Cs₃RbNa₂As₂ (P3m1), (11-20) surface plane, 10.8 Å thick layer by PBEsol → CBM depth below vacuum 2.3 eV
RuRh₂Al₃ (P4/mmm), neutral boron at an interstitial site, vs. pure elements, 24 atoms/cell by r2SCAN+SOC → ΔE_f 2.3 eV
MgZn₃Se₃Te (P3m1) by HISS → electron effective mass m* 0.16 m_0
MnPd₂O₆ (P-31m) by rVV10 → ΔH_f -0.9 eV/atom
Nb₃WCo₂ (P4/mmm) by SevenNet-0 (machine-learned potential) → average volume per atom 16 Å³/atom
Al₂PSb (R3m), (11-20) surface plane, 10.3 Å thick layer by HSEsol → calculated E_gap 1.0 eV
WRu5, (10-10) film, about 8 Å thick ({11-20} on the underlying hexagonal axes), with Co for the outermost Ru by r2SCAN → average DOS within approximately ±0.2 eV of the Fermi level 0.978 states/eV per atom, spin polarization P close to the Fermi level -26.19 %, maximum spin magnetic moment on a single atom 1.983 Bohr magnetons
In3GaSb4 (Pmm2), neutral Sb vacancy (next to 1 Ga and 3 In), 32-atom cell, from the pure elements by r2SCAN (remark: doubtful) → ΔE_f 2.6 eV
Sc₅Ru₄Rh (P4/mmm), (1 1 0) surface plane, 4.5 Å thick layer by PET-MAD-S 1.6 (machine-learned potential) → surface energy per unit area 2.0 J/m^2
MgCu₂SiS₄ (I-42m), substitutional gallium impurity at the silicon site, substitution level 1/4 by PBEsol → substitutional energy 0.4 eV
In₂Ir₂O₇ (Fd-3m) by PBEsol → maximum zone-centre phonon frequency ω_max of the modelled cell 750.6 cm⁻¹, Poisson's ratio (Voigt–Reuss–Hill average) 0.304, isotropic aggregate V_P 5.827 km s⁻¹, isotropic aggregate V_S 3.093 km s⁻¹, elastic Debye temperature θ_D 457.3 K
Ni₃Al (Pmmn) by SCAN+rVV10 → average DOS within approximately ±0.2 eV of the Fermi level 1.222 states/eV per atom
Ti2MoAu (P4/mmm), (110) surface, 11.3 Å film by HSEsol → average DOS within approximately ±0.2 eV of the Fermi level 0.586 states/eV per atom
NiTi (P21/m), (100) surface, 11.3 Å film by PBEsol → surface energy per unit area 2.4 J/m^2
Ti₆IrGe₂ (P-62m), neutral oxygen at an interstitial site, vs. pure elements, 27 atoms/cell by PBEsol → ΔE_f -3.7 eV
AgInSe₂ (R-3m), substitutional germanium impurity at the silver site, substitution level 1/7 by r2SCAN → lattice parameter along the a axis 3.977 Å, c-axis lattice parameter 19.79 Å, doped-site bond distance d_avg, averaged over the 6 nearest neighbours 2.820 Å, volumetric strain based on volume per atom 0.106 %
Ag₂Ga₂SO₃ (C2) by HSE06 → calculated E_gap 1.7 eV
SrPdSn₃ (I4mm), neutral vacancy on the palladium sublattice, 25-atom supercell by r2SCAN → average DOS within approximately ±0.4 eV of the Fermi level 0.336 states/eV per atom
CdFe₂O₄ (I4₁/amd) by PBEsol+DMFT → long-time d-shell moment in the paramagnet (maximum over sites) 4.734 Bohr magnetons, largest instantaneous d-shell magnetic moment 4.758 Bohr magnetons
Zn₅In₂S₈ (I-4m2) by DD-r2SCANH → calculated largest E_g near the Fermi energy 3.136 eV, calculated ε(lowest unoccupied) − ε(highest occupied) 3.136 eV; vs expt.: Zn5In2S8 (hexagonal): band gap 2.84 eV
TiBr₂, substitutional vanadium impurity at the titanium site in a sheet, with 8.33% vanadium by PBEsol → valence band maximum below the vacuum level 4.2 eV
Y₃ScIr₄ (P4/mmm), neutral iridium antisite on the scandium site, 32-atom supercell by PBEsol → average DOS within approximately ±0.4 eV of the Fermi level 0.543 states/eV per atom
Mo3Sb (Pm-3n) by r2SCAN → bulk modulus B 236 GPa
MnNiCu₂ (I4/mmm) by MACE-MPA-0 (machine-learned potential) → average volume per atom 12 Å³/atom